Relaxed structures from a DFT study of C on In's site at the In core of the 90° Shockley partial in InP (F-43m)

They can include metastable forms and reference structures, such as a clean host or a free molecule. Learned potentials proposed many of the starting structures, and made any amorphous part.

The defect in the dipole's cell (CIn287P288, net moment 1 μB), relaxed in r2SCAN:
576
Lattice="20.4103 -20.5032 0.021 22.9027 20.5032 -0.0398 0 0 16.707" pbc="T T T"
P 11.417 -10.663 0.014
In 21.09 -9.809 0.004
P 28.305 -7.265 0.012
P 21.138 -7.248 0.009
In 8.947 -6.367 0.005
In 16.324 -6.363 0.003
In 23.552 -6.389 0.01
In 30.71 -6.436 0.033
P 30.782 -3.871 0.022
P 8.827 -3.807 0.002
P 16.482 -3.797 0.019
P 23.698 -3.829 0.012
In 18.941 -2.972 0.012
In 26.113 -2.958 0.014
P 19.361 -0.44 0.009
In 8.333 0.443 0.045
In 21.773 0.45 0.002
P 36.882 2.94 -0.021
P 22.08 2.998 0.009
In 17.316 3.767 0.031
In 24.502 3.869 0.007
P 17.387 6.333 0.021
P 24.602 6.426 0.005
P 31.884 6.361 0.028
In 12.668 7.229 -0.017
In 19.787 7.23 0.008
In 27.026 7.267 0.008
In 34.306 7.252 -0.015
P 12.655 9.767 -0.002
P 19.818 9.791 0.008
P 27.053 9.831 -0.005
In 15.048 10.609 0.029
In 22.215 10.677 -0.006
In 29.472 10.686 0.002
P 22.173 13.24 -0.019
P 29.437 13.253 -0.022
In 17.392 14.021 -0.014
In 24.577 14.103 -0.025
P 3.544 -0.435 0.056
P 14.973 2.601 0.076
In 31.873 3.776 0.1
P 15.013 13.151 0.07
C 14.762 0.715 0.242
In 33.192 -3.098 0.258
P 33.957 -0.627 0.822
In 12.388 0.598 1.24
P 36.015 -0.64 1.706
P 15.656 -0.123 1.707
P 12.725 -3.722 1.887
P 11.493 2.946 1.946
In 12.666 -6.305 2.013
In 15.184 -2.76 1.96
In 25.4 0.444 2.035
In 18.164 0.488 2.027
In 40.853 0.457 2.025
In 6.768 3.902 2.031
In 9.069 7.278 2.029
P 20.838 16.647 2.046
In 23.223 17.52 2.04
P 22.851 20.069 2.034
P 17.628 -17.496 2.078
In 20.035 -16.63 2.086
P 19.911 -14.072 2.089
P 27.086 -14.057 2.067
In 15.031 -13.255 2.091
In 22.32 -13.225 2.089
P 15.038 -10.671 2.088
P 22.286 -10.667 2.091
P 29.451 -10.686 2.084
In 31.862 -9.907 2.099
In 10.212 -9.763 2.107
In 17.459 -9.794 2.096
In 24.689 -9.808 2.094
P 31.843 -7.371 2.108
P 24.725 -7.253 2.098
P 10.226 -7.172 2.091
P 17.512 -7.219 2.101
In 19.949 -6.388 2.099
In 27.13 -6.408 2.1
P 27.244 -3.852 2.101
P 5.22 -3.809 2.099
P 20.099 -3.828 2.113
In 36.524 -3.151 2.076
In 22.532 -2.96 2.099
In 29.651 -3.024 2.124
In 7.64 -2.912 2.133
P 30.077 -0.485 2.052
P 22.938 -0.419 2.084
In 4.81 0.44 2.106
P 4.405 2.985 2.063
P 18.529 3.012 2.116
P 25.715 2.994 2.082
In 35.539 3.725 2.065
In 28.178 3.812 2.096
In 13.837 3.856 2.066
In 20.927 3.877 2.099
P 35.513 6.327 2.059
P 13.875 6.393 2.06
P 21.004 6.426 2.097
P 28.246 6.387 2.088
In 30.681 7.234 2.127
In 16.257 7.25 2.103
In 23.41 7.29 2.092
P 16.246 9.79 2.116
P 23.435 9.848 2.084
P 30.705 9.821 2.089
In 18.634 10.658 2.094
In 25.847 10.704 2.081
P 18.584 13.209 2.087
P 25.81 13.266 2.066
In 20.967 14.09 2.07
In 28.226 14.132 2.07
In 34.233 -6.566 2.203
P 7.279 -0.368 2.209
P 33.043 2.886 2.225
P 34.19 -4.04 2.357
In 32.446 0.388 2.617
P 12.389 -0.421 3.698
P 39.57 -0.43 4.039
In 37.077 0.423 3.965
P 13.855 -7.158 4.139
In 16.28 -6.264 4.14
P 16.364 -3.658 4.111
In 11.649 -2.883 4.05
In 1.147 0.448 4.136
In 28.89 0.391 4.15
In 14.713 0.483 4.135
P 36.846 2.971 4.135
P 7.915 3.098 4.125
In 39.283 3.845 4.12
In 10.322 3.89 4.078
P 10.281 6.436 4.096
P 24.438 16.66 4.133
In 19.635 17.533 4.122
P 21.234 -17.501 4.173
In 23.634 -16.647 4.174
P 16.276 -14.093 4.173
P 23.51 -14.092 4.177
In 18.692 -13.222 4.177
In 25.905 -13.237 4.172
P 11.423 -10.671 4.186
P 18.671 -10.656 4.18
P 25.858 -10.686 4.181
In 28.259 -9.861 4.177
In 13.833 -9.751 4.164
In 21.09 -9.811 4.181
P 21.137 -7.252 4.186
P 28.257 -7.321 4.19
In 30.666 -6.556 4.201
In 23.549 -6.389 4.186
In 9.028 -6.233 4.184
P 30.672 -4.038 4.202
P 37.704 -3.905 4.19
P 23.689 -3.834 4.189
P 9.07 -3.622 4.184
In 3.937 -2.979 4.176
In 26.105 -2.976 4.193
In 18.869 -2.936 4.169
P 3.559 -0.432 4.153
P 19.231 -0.395 4.173
P 26.462 -0.432 4.17
In 21.705 0.449 4.154
P 29.362 2.939 4.205
P 14.966 3.022 4.177
P 22.085 2.992 4.181
In 17.358 3.866 4.2
In 24.513 3.855 4.174
P 31.884 6.344 4.235
P 17.424 6.413 4.199
P 24.615 6.421 4.171
In 12.68 7.238 4.155
In 34.309 7.238 4.155
In 19.82 7.268 4.19
In 27.039 7.279 4.17
P 12.655 9.782 4.17
P 19.833 9.819 4.182
P 27.079 9.852 4.162
In 15.054 10.604 4.214
In 22.228 10.689 4.174
In 29.502 10.732 4.169
P 22.175 13.246 4.159
P 29.509 13.318 4.15
In 17.39 14.044 4.181
In 24.577 14.104 4.152
In 31.856 3.752 4.321
P 15.027 13.14 4.258
In 32.994 -3.095 4.422
In 8.364 0.574 4.355
P 32.364 -0.658 4.985
In 10.885 0.575 5.544
P 30.217 -0.559 6.101
P 36.181 -0.497 6.137
In 40.82 0.442 6.133
P 15.048 -10.637 6.249
P 17.491 -7.177 6.232
In 12.661 -6.284 6.25
P 12.731 -3.693 6.247
P 4.401 2.995 6.243
P 11.468 3.008 6.159
In 6.779 3.891 6.238
P 35.556 6.405 6.246
In 9.089 7.256 6.204
P 25.803 13.249 6.237
In 20.971 14.106 6.244
In 28.217 14.109 6.232
P 20.835 16.665 6.215
In 23.222 17.535 6.218
P 22.859 20.087 6.179
P 17.603 -17.505 6.251
In 20.018 -16.639 6.259
P 19.9 -14.076 6.269
P 27.097 -14.065 6.265
In 15.067 -13.21 6.26
In 22.312 -13.231 6.267
P 22.277 -10.67 6.274
P 29.464 -10.7 6.256
In 31.868 -9.893 6.285
In 10.214 -9.766 6.273
In 17.461 -9.754 6.251
In 24.68 -9.811 6.267
P 31.851 -7.354 6.3
P 24.71 -7.258 6.28
P 10.227 -7.175 6.268
In 19.933 -6.373 6.261
In 27.118 -6.423 6.28
P 27.209 -3.873 6.294
P 5.204 -3.839 6.251
P 20.065 -3.815 6.255
In 22.501 -2.961 6.265
In 29.601 -3.03 6.261
In 36.506 -3.048 6.266
In 7.615 -2.92 6.251
In 15.229 -2.874 6.293
P 7.007 -0.429 6.293
P 22.867 -0.418 6.251
In 4.636 0.437 6.28
In 18.104 0.452 6.318
In 25.3 0.453 6.258
P 18.504 2.989 6.286
P 25.686 2.998 6.272
In 28.138 3.846 6.269
In 35.625 3.837 6.269
In 13.838 3.874 6.277
In 20.911 3.853 6.271
P 13.848 6.42 6.258
P 21.01 6.411 6.273
P 28.23 6.413 6.267
In 16.241 7.258 6.29
In 23.416 7.274 6.262
In 30.665 7.257 6.299
P 16.248 9.801 6.305
P 23.438 9.835 6.258
P 30.701 9.837 6.263
In 18.639 10.66 6.27
In 25.849 10.688 6.251
P 18.594 13.208 6.262
In 34.238 -6.527 6.362
P 15.644 -0.34 6.376
P 33.214 2.921 6.421
P 34.193 -3.99 6.459
In 33.859 0.425 6.728
P 10.609 -0.432 7.957
In 11.262 -2.902 8.245
In 28.973 0.407 8.19
In 37.379 0.413 8.175
P 21.226 -17.503 8.345
In 23.625 -16.644 8.347
In 25.907 -13.197 8.341
In 13.833 -9.787 8.343
In 28.292 -9.826 8.344
P 13.882 -7.213 8.316
P 37.7 -3.925 8.343
In 3.965 -2.972 8.346
P 26.472 -0.424 8.338
P 39.769 -0.442 8.28
In 1.116 0.443 8.34
P 36.884 2.946 8.338
P 7.944 2.982 8.31
P 29.357 2.961 8.348
In 10.306 3.879 8.254
In 39.294 3.867 8.316
P 10.269 6.426 8.295
In 34.297 7.246 8.336
In 12.663 7.252 8.346
P 27.053 9.831 8.347
In 22.243 10.703 8.346
P 29.438 13.249 8.33
P 22.185 13.26 8.333
In 17.392 14.033 8.347
In 24.589 14.113 8.326
P 24.457 16.67 8.304
In 19.641 17.504 8.315
P 16.281 -14.073 8.354
P 23.519 -14.085 8.351
In 18.692 -13.195 8.355
P 11.412 -10.667 8.367
P 18.653 -10.622 8.355
P 25.882 -10.649 8.351
In 21.078 -9.796 8.357
P 28.309 -7.273 8.361
P 21.108 -7.233 8.363
In 8.947 -6.368 8.36
In 16.313 -6.351 8.355
In 23.526 -6.385 8.362
In 30.713 -6.443 8.383
P 30.777 -3.881 8.37
P 8.849 -3.812 8.354
P 16.444 -3.789 8.364
P 23.646 -3.827 8.368
In 18.901 -2.967 8.366
In 26.059 -2.954 8.361
P 3.542 -0.432 8.4
P 19.315 -0.434 8.37
In 8.221 0.411 8.352
In 21.729 0.449 8.353
P 22.074 2.994 8.366
P 15.029 3.112 8.373
In 17.4 3.919 8.376
In 24.497 3.864 8.36
P 31.877 6.344 8.383
P 24.603 6.422 8.358
P 17.454 6.455 8.373
In 19.846 7.295 8.362
In 27.025 7.267 8.359
P 12.655 9.788 8.351
P 19.847 9.842 8.36
In 15.047 10.631 8.393
In 29.473 10.683 8.354
P 15.009 13.175 8.438
In 31.838 3.751 8.453
In 33.178 -3.091 8.615
In 14.575 0.606 8.578
P 33.921 -0.614 9.204
In 12.072 0.579 9.778
P 35.991 -0.629 10.073
P 12.738 -3.714 10.272
P 17.635 -17.493 10.431
In 20.042 -16.625 10.437
P 19.912 -14.067 10.436
P 27.093 -14.059 10.417
In 15.024 -13.254 10.443
In 22.323 -13.224 10.438
P 15.03 -10.668 10.438
P 22.283 -10.666 10.437
P 29.458 -10.689 10.435
In 24.688 -9.811 10.44
P 24.715 -7.257 10.441
P 10.224 -7.177 10.447
In 27.122 -6.418 10.441
In 12.66 -6.293 10.374
P 27.216 -3.863 10.435
P 5.22 -3.812 10.448
In 36.508 -3.139 10.44
In 29.617 -3.031 10.446
P 29.988 -0.486 10.359
In 25.274 0.453 10.414
In 40.876 0.461 10.387
P 4.397 2.985 10.412
P 11.431 3.017 10.352
P 25.688 2.995 10.45
In 35.534 3.719 10.419
In 28.152 3.827 10.446
In 6.76 3.9 10.372
In 13.785 3.934 10.424
P 35.505 6.323 10.413
P 28.234 6.399 10.449
In 9.078 7.276 10.377
In 23.413 7.286 10.448
P 23.438 9.845 10.438
P 30.702 9.818 10.443
In 18.639 10.667 10.45
In 25.849 10.703 10.435
P 18.59 13.217 10.443
P 25.81 13.265 10.419
In 20.974 14.094 10.425
In 28.225 14.129 10.421
P 20.846 16.65 10.401
In 23.23 17.522 10.393
P 22.873 20.073 10.397
In 31.876 -9.927 10.471
In 10.209 -9.766 10.461
In 17.445 -9.77 10.457
P 31.852 -7.387 10.46
P 17.478 -7.188 10.483
In 19.919 -6.375 10.461
P 20.046 -3.813 10.486
In 22.482 -2.957 10.462
In 7.641 -2.918 10.476
In 15.25 -2.884 10.454
P 22.829 -0.412 10.479
In 4.792 0.439 10.462
In 18.242 0.436 10.501
P 18.515 2.988 10.462
In 20.909 3.862 10.46
P 21.011 6.417 10.452
P 13.849 6.463 10.456
In 30.673 7.231 10.476
In 16.251 7.265 10.46
P 16.25 9.806 10.474
In 34.226 -6.542 10.574
P 7.248 -0.377 10.563
P 15.863 -0.399 10.611
P 33.024 2.872 10.587
P 34.162 -4.005 10.742
In 32.314 0.398 10.949
P 12.338 -0.451 12.176
In 37.092 0.43 12.309
In 11.621 -2.907 12.433
P 39.579 -0.43 12.391
In 28.815 0.417 12.413
In 10.266 3.938 12.438
P 21.238 -17.504 12.526
In 23.64 -16.651 12.531
P 16.277 -14.091 12.523
P 23.511 -14.096 12.527
In 18.694 -13.222 12.524
In 25.906 -13.245 12.522
P 11.419 -10.674 12.541
P 18.669 -10.657 12.527
P 25.855 -10.694 12.528
In 28.255 -9.873 12.526
In 13.831 -9.757 12.519
In 21.089 -9.814 12.529
P 21.132 -7.255 12.532
P 28.248 -7.334 12.534
P 13.852 -7.167 12.498
In 30.663 -6.598 12.546
In 23.543 -6.395 12.531
In 9.021 -6.242 12.537
P 30.63 -4.076 12.521
P 37.707 -3.907 12.539
P 23.675 -3.84 12.532
P 9.052 -3.633 12.541
In 3.94 -2.979 12.526
In 26.088 -2.984 12.525
P 3.583 -0.429 12.534
P 26.418 -0.436 12.51
In 1.167 0.447 12.504
P 14.935 2.992 12.513
P 36.854 2.976 12.485
P 7.877 3.103 12.486
In 17.329 3.843 12.537
In 39.291 3.849 12.47
In 24.497 3.864 12.536
P 17.413 6.393 12.546
P 24.608 6.427 12.537
P 10.264 6.471 12.476
In 34.306 7.237 12.509
In 19.809 7.257 12.535
In 27.031 7.286 12.532
P 19.831 9.809 12.533
P 27.074 9.857 12.522
In 22.225 10.684 12.526
In 29.498 10.73 12.522
P 22.177 13.241 12.513
P 29.502 13.315 12.504
In 17.393 14.04 12.536
In 24.578 14.102 12.505
P 24.442 16.659 12.486
In 19.639 17.531 12.474
In 16.275 -6.273 12.582
In 18.847 -2.93 12.575
In 21.689 0.451 12.605
P 29.349 2.943 12.551
P 22.072 2.992 12.551
P 31.878 6.347 12.588
In 12.682 7.21 12.58
P 12.657 9.763 12.559
In 15.051 10.596 12.574
P 15.029 13.135 12.613
P 16.348 -3.675 12.655
P 19.231 -0.394 12.689
In 14.651 0.459 12.732
In 8.334 0.583 12.697
In 31.847 3.761 12.672
In 32.918 -3.128 12.82
P 32.24 -0.639 13.45
In 10.827 0.569 13.908
P 30.177 -0.632 14.322
P 36.143 -0.501 14.452
In 40.827 0.443 14.484
P 11.407 3.001 14.505
P 22.863 20.083 14.535
P 17.607 -17.506 14.603
In 20.023 -16.644 14.611
P 19.901 -14.083 14.616
P 27.086 -14.063 14.628
In 15.071 -13.215 14.613
In 22.312 -13.238 14.617
P 22.276 -10.678 14.62
P 29.453 -10.686 14.62
P 15.052 -10.644 14.601
In 10.213 -9.769 14.627
In 17.472 -9.784 14.615
In 24.678 -9.821 14.616
P 24.707 -7.268 14.623
P 10.223 -7.179 14.623
P 17.52 -7.216 14.617
In 19.953 -6.388 14.623
In 27.114 -6.445 14.627
In 12.663 -6.312 14.61
P 27.189 -3.893 14.628
P 5.197 -3.837 14.606
P 20.098 -3.833 14.62
P 12.706 -3.726 14.622
In 29.589 -3.128 14.603
In 22.529 -2.97 14.629
In 36.506 -3.049 14.607
In 7.601 -2.918 14.603
P 22.934 -0.431 14.637
In 25.35 0.46 14.629
P 4.397 2.988 14.609
P 18.481 2.989 14.635
P 25.689 3.005 14.626
In 35.638 3.843 14.617
In 6.769 3.892 14.607
In 20.894 3.855 14.632
In 28.134 3.85 14.614
P 20.992 6.409 14.627
P 28.232 6.415 14.623
P 35.558 6.408 14.598
In 16.222 7.205 14.643
In 9.07 7.273 14.575
In 23.4 7.276 14.622
P 23.429 9.834 14.615
P 30.698 9.84 14.617
In 18.628 10.632 14.623
In 25.842 10.689 14.61
P 18.592 13.185 14.613
P 25.8 13.25 14.594
In 20.968 14.092 14.597
In 28.215 14.11 14.587
P 20.838 16.654 14.565
In 23.223 17.53 14.57
In 31.862 -9.892 14.652
P 31.847 -7.353 14.659
In 34.237 -6.538 14.711
P 7.065 -0.414 14.707
In 4.677 0.432 14.666
In 13.822 3.681 14.67
P 13.859 6.27 14.663
In 30.664 7.263 14.653
P 16.24 9.753 14.656
P 34.193 -3.996 14.808
In 15.138 -2.776 14.81
In 17.986 0.478 14.79
P 33.221 2.936 14.765
In 33.853 0.452 15.119
P 15.396 -0.12 15.267
P 10.762 -0.425 16.309
In 37.366 0.405 16.496
In 11.236 -2.934 16.593
P 26.635 -0.428 16.643
P 39.757 -0.447 16.616
In 29.137 0.422 16.595
In 10.32 3.897 16.614
P 21.225 -17.505 16.703
In 23.623 -16.646 16.709
P 16.281 -14.079 16.707
P 23.512 -14.087 16.708
In 18.698 -13.215 16.709
In 25.896 -13.194 16.7
P 18.669 -10.649 16.71
P 25.874 -10.646 16.707
In 13.843 -9.798 16.698
In 28.281 -9.817 16.706
P 13.895 -7.225 16.672
P 37.702 -3.935 16.68
In 3.959 -2.976 16.706
In 1.116 0.441 16.697
P 7.961 2.996 16.677
P 29.394 2.971 16.678
In 39.292 3.861 16.666
P 10.265 6.436 16.657
P 24.451 16.663 16.66
In 19.642 17.498 16.66
